Computed values

- MgO, Fe_i, defect conc. 1E20/cm3, q = +2, 4 unpaired e⁻, excl. free-carrier scattering: HSE06 (partly with r2SCAN force constants) + T-matrix and Boltzmann transport (remark: the same calculation in r2SCAN missed its lab check on dopants that give free carriers; the defect's scattering is probably a little low; leaves out scattering by the defect's spin or reorientation) mean phonon-defect scattering rate (2 THz) 240 ns⁻¹, mean phonon-defect scattering rate (3 THz) 220 ns⁻¹, mean phonon-defect scattering rate (4 THz) 290 ns⁻¹, mean phonon-defect scattering rate (6 THz) 250 ns⁻¹, mean phonon-defect scattering rate (8 THz) 240 ns⁻¹, mean phonon-defect scattering rate (12 THz) 300 ns⁻¹
- AlSb [F-43m], Be on Al's site, charge -1, no free-carrier scattering, 1e20 defects/cm³: PBEsol (partly with r2SCAN force constants) + T-matrix and Boltzmann transport (remark: the same calculation in r2SCAN missed its lab check on dopants that give free carriers; the defect's scattering is probably a little low) mean phonon-defect scattering rate (0.5 THz) 0.0067 ns⁻¹, mean phonon-defect scattering rate (1 THz) 0.19 ns⁻¹, mean phonon-defect scattering rate (1.5 THz) 3.7 ns⁻¹, mean phonon-defect scattering rate (2 THz) 24 ns⁻¹, mean phonon-defect scattering rate (3 THz) 24 ns⁻¹
- zinc blende SiC, Ta_i, N_defect = 1e20 cm^-3, charge state +3, free-carrier scattering omitted: PBEsol (partly with r2SCAN force constants) + T-matrix and Boltzmann transport (remark: the same calculation in r2SCAN missed its lab check on dopants that give free carriers; the defect's scattering is probably a little low; from a small supercell, whose images affect the defect strongly; rough, as a distortion around the defect is nearly unstable) mean phonon-defect scattering rate (2 THz) 17 ns⁻¹, mean phonon-defect scattering rate (3 THz) 280 ns⁻¹, mean phonon-defect scattering rate (4 THz) 370 ns⁻¹, mean phonon-defect scattering rate (6 THz) 160 ns⁻¹, mean phonon-defect scattering rate (8 THz) 200 ns⁻¹, mean phonon-defect scattering rate (12 THz) 190 ns⁻¹
- InP, La_In, neutral charge state, defect density 1×10²⁰ cm⁻³: PBEsol (partly with r2SCAN force constants) + T-matrix and Boltzmann transport (remark: the same calculation in r2SCAN missed its lab check; from a small supercell, whose images affect the defect strongly) mean phonon-defect scattering rate (0.5 THz) 0.57 ns⁻¹, mean phonon-defect scattering rate (1 THz) 130 ns⁻¹, mean phonon-defect scattering rate (1.5 THz) 84 ns⁻¹, mean phonon-defect scattering rate (2 THz) 50 ns⁻¹, mean phonon-defect scattering rate (3 THz) 2.8 ns⁻¹